{"formula": "orthorhombic YAlO3 (yttrium aluminum oxide)", "sg": "Pnma", "xc": "a photodiode's simulation (drift-diffusion, with HSE06's gap and AMSET on r²SCAN's bands)", "remark": "for evenly absorbed light, since the calculation absorbs none", "photodetector bandwidth [GHz]": 1.41, "saturation photocurrent per unit area [A/cm²]": 613.8}
{"formula": "tetragonal Sc-Zr-Bi compound ScZrBi", "sg": "I4/mmm", "xc": "G0W0 from r²SCAN", "G0W0 electron lifetime at 2 eV [fs]": 3.8, "electron IMFP at 2 eV (G0W0) [nm]": 0.9, "electron IMFP at 5 eV (G0W0) [nm]": 0.5, "quasihole lifetime at 2 eV from one-shot GW [fs]": 4.5, "G0W0 hole inelastic mean free path at 2 eV [nm]": 1.4}
{"formula": "AuSiP", "sg": "R3m", "xc": "r²SCAN+rVV10", "ρ_calc [g/cm^3]": 7.07, "energy relative to competing phases [meV atom⁻¹]": -97, "atomisation energy per atom [eV per atom]": 4.26}
{"formula": "trigonal Rb4Hf5O12 (rubidium hafnium oxide)", "sg": "P-3m1", "xc": "HSE06", "κ_lat (a axis, 300 K, HSE06 BTE) [W m⁻¹ K⁻¹]": 7.16, "BTE-calculated LTC along the b axis at 300 K using HSE06 [W m⁻¹ K⁻¹]": 7.16, "component of the lattice thermal conductivity tensor along c at 300 K (DFT-HSE06, BTE) [W m⁻¹ K⁻¹]": 5.60, "phonon mean free path at 50% cumulative lattice thermal conductivity at 300 K (BTE, HSE06) [nm]": 44.1, "isotropic average of κl at 300 K in the absence of isotopic disorder (HSE06 Boltzmann transport calculation) [W m⁻¹ K⁻¹]": 6.68, "fraction of the scattering of heat-carrying phonons arising from four-phonon (4ph) processes in an HSE06 Boltzmann transport calculation at 300 K [%]": 4.5}
{"formula": "monoclinic BeSnAsP", "sg": "Cc", "xc": "r²SCAN", "lattice thermal conductivity along the a axis at 300 K from the Boltzmann transport equation with r2SCAN [W m⁻¹ K⁻¹]": 27.69, "lattice thermal conductivity along the b axis at 300 K (BTE, r2SCAN) [W m⁻¹ K⁻¹]": 27.49, "lattice thermal conductivity κL in the c direction at 300 K from the phonon BTE with the r2SCAN functional [W m⁻¹ K⁻¹]": 28.76, "phonon MFP at 50% of cumulative κL at 300 K from the Boltzmann transport equation with r2SCAN [nm]": 460.7, "average lattice thermal conductivity κL at 300 K without isotope scattering (Boltzmann transport equation, r2SCAN) [W m⁻¹ K⁻¹]": 29.57, "τ_4ph⁻¹/τ_tot⁻¹ for heat-carrying modes (r2SCAN-BTE, T = 300 K) [%]": 6.0}
{"formula": "CaRhAs2", "sg": "Pnma", "case": "(210) surface", "xc": "r²SCAN+rVV10", "electron work function [eV]": 4.50}
{"formula": "1:2 ordered perovskite Ba3MgTa2O9", "case": "temperature: 300", "xc": "Boltzmann equation in the hybrid HSE06", "average κL at 300 K (HSE06, BTE) [W m⁻¹ K⁻¹]": 5.61, "lowest directional lattice thermal conductivity at 300 K from the Boltzmann transport equation with HSE06 [W m⁻¹ K⁻¹]": 5.04, "κph anisotropy ratio (max/min, 300 K, HSE06-BTE)": 1.17, "average fractional linewidth Γ/ω at T = 300 K from the HSE06 phonon BTE [%]": 1.75, "off-diagonal fraction κOD/κL at 300 K from phonon Boltzmann transport at the HSE06 level [%]": 8.10}
{"formula": "trigonal Mn-Fe-Ga compound MnFe4Ga", "sg": "P3m1", "case": "(01-11)-oriented surface", "xc": "r²SCAN", "surface energy σ [J/m^2]": 2.06}
{"formula": "orthorhombic Zr3PdC (zirconium palladium carbide)", "sg": "Cmcm", "xc": "HSE06", "volume [Å³/atom]": 17.6}
{"formula": "hexagonal Hf-Al compound Hf4Al3", "sg": "P6/mmm", "xc": "Meep, on r²SCAN", "dense-line contrast of the mask [%]": 93.8, "mask's best-focus shift between two pitches [nm]": 7.2}
{"formula": "FeSbS", "sg": "P21/c", "xc": "r²SCAN", "net spin moment [μB/atom]": 0.00}
{"formula": "LaGaTe2", "sg": "P21/m", "xc": "DD-RSH-CAM with spin-orbit coupling", "calculated electronic band gap [eV]": 1.31}
{"formula": "rhombohedral Mn3Co4Ge (manganese cobalt germanide)", "sg": "R-3m", "xc": "r²SCAN", "shear modulus of elasticity [GPa]": 116, "modulus of elasticity in tension [GPa]": 294}
{"formula": "Cu2CdGeSe2S2", "sg": "C2", "xc": "derived from AMSET without the carriers' screening of phonons (r²SCAN's bands fitted to HSE06's, with spin-orbit coupling), and from the phonons' Boltzmann equation (r²SCAN)", "figure of merit zT at 600 K and optimal electron doping, with κl scaled from its 300 K value": 0.224}
{"formula": "orthorhombic Ba2WO5 (barium tungsten oxide)", "sg": "Pnma", "xc": "r²SCAN with independent particles and HSE06's gap, at 589 nm", "Δn at 589 nm (for hν < direct Eg)": 0.040, "real part of the refractive index at 589 nm (provided the direct gap exceeds the photon energy)": 2.11}
{"formula": "orthorhombic Ac-Mg-Zn compound Ac3Mg2Zn9", "sg": "Immm", "xc": "r²SCAN+rVV10", "K0 [GPa]": 60}